Simulation summary

Compound; Case; Functional; Remark; Result
amorphous indium gallium zinc oxide with an atomic ratio of In:Ga:Zn = 4:1:1; "O atom (bonded to 3 In and 1 Ga; 3.70 Å from the defect) at an O vacancy holding one H (charge -1; as H on metal; the missing O was bonded to 3 In and 1 Zn; nearest metals In at 1.9 Å, Zn at 2.2 Å, In at 2.3 Å, In at 2.5 Å and Ga at 3.2 Å)"; r²SCAN; "such values missed their lab check; a learned potential made the glass; it may ionize in a larger cell; metals trap two of the electrons, and in HSE06 such forms are almost never as stable as charge +1"; "quadrupole coupling C_Q of ¹⁷O 2.51 MHz; field-gradient asymmetry η 0.40"
amorphous indium gallium zinc oxide with an atomic ratio of In:Ga:Zn = 1:4:1; "O atom (bonded to 2 In and 1 Ga; 2.41 Å from the defect) at interstitial H (charge -1; as a hydroxyl; nearest metals Ga at 2.4 Å, Ga at 2.4 Å, Ga at 2.5 Å, In at 2.6 Å and Ga at 2.8 Å)"; HSE06 on r²SCAN geometries; "such values missed their lab check; a learned potential made the glass; metals trap two of the electrons, and in HSE06 such forms are almost never as stable as charge +1; includes a lasting rearrangement of the glass"; quadrupole coupling C_Q of ¹⁷O 5.32 MHz
amorphous In-Zn oxide (In:Zn = 5:1); "O atom (neighbours Zn at 2.06 Å (which has 5 O), In at 2.07 Å (5 O), In at 2.13 Å (5 O), In at 2.52 Å (4 O); 3.06 Å from the defect) at an O vacancy holding one H (charge -1; as H on metal; the missing O was bonded to 4 In; nearest metals In at 1.9 Å, In at 2.0 Å, In at 2.3 Å, In at 2.9 Å and Zn at 3.7 Å)"; HSE06 on r²SCAN geometries; "such values missed their lab check; a learned potential made the glass; it may ionize in a larger cell; metals trap two of the electrons, and in HSE06 such forms are almost never as stable as charge +1"; "quadrupole coupling C_Q of ¹⁷O -3.97 MHz; field-gradient asymmetry η 0.64"
amorphous Ga-Zn oxide (Ga:Zn = 2:1); "O atom (bonded to 3 Ga; 3.75 Å from the defect) at interstitial H (charge +1; as a hydroxyl; nearest metals Zn at 2.3 Å, Ga at 2.4 Å, Ga at 2.9 Å, Zn at 3.0 Å and Ga at 3.1 Å)"; HSE06 on r²SCAN geometries; "such values missed their lab check; a learned potential made the glass; includes a lasting rearrangement of the glass"; quadrupole coupling C_Q of ¹⁷O 5.49 MHz
a-InGaO (In:Ga = 2:1); O atom (bonded to 3 In and 1 Ga at 1.87 to 2.41 Å), quenched structure 8, no defects; r²SCAN; "such values missed their lab check; a learned potential made the glass"; "quadrupole coupling C_Q of ¹⁷O 1.86 MHz; field-gradient asymmetry η 0.80"
amorphous indium gallium zinc oxide with an atomic ratio of In:Ga:Zn = 3:2:1; "O atom (bonded to 3 In and 1 Zn; 2.82 Å from the defect) at interstitial H (charge -1; as a hydroxyl; nearest metals Ga at 2.5 Å, In at 2.7 Å, In at 2.9 Å, In at 2.9 Å and In at 3.0 Å)"; HSE06 on r²SCAN geometries; "such values missed their lab check; a learned potential made the glass; it may ionize in a larger cell; metals trap two of the electrons, and in HSE06 such forms are almost never as stable as charge +1; includes a lasting rearrangement of the glass"; quadrupole coupling C_Q of ¹⁷O -2.83 MHz
a-GaZnO (Ga:Zn = 1:2); "O atom (bonded to 1 Ga and 3 Zn; 3.41 Å from the defect) at an O vacancy holding one H (charge +1; as H on metal; the missing O was bonded to 1 Ga and 3 Zn; nearest metals Ga at 1.8 Å, Zn at 2.3 Å, Zn at 2.4 Å, Zn at 2.5 Å and Zn at 3.6 Å)"; HSE06 on r²SCAN geometries; "such values missed their lab check; a learned potential made the glass; the sign means little, as η is near 1"; quadrupole coupling C_Q of ¹⁷O 3.14 MHz
amorphous indium gallium zinc oxide with an atomic ratio of In:Ga:Zn = 2:3:1; "O atom (bonded to 1 In and 2 Ga; to 1 In, 2 Ga and 1 Zn without the defect; 3.19 Å from the defect) at interstitial H (charge +1; as a hydroxyl; nearest metals Ga at 2.3 Å, In at 2.6 Å, In at 2.7 Å, In at 2.9 Å and In at 2.9 Å)"; HSE06 on r²SCAN geometries; "such values missed their lab check; a learned potential made the glass"; quadrupole coupling C_Q of ¹⁷O 5.13 MHz